Formula	Space group	Theory	Formation enthalpy [eV atom⁻¹]
orthorhombic Al2ZnCo	Cmcm	MACE-MPA-0 (machine-learned potential)	-0.26
SrZrSe3	Pnma	PET-OMAD-S (machine-learned potential)	-1.63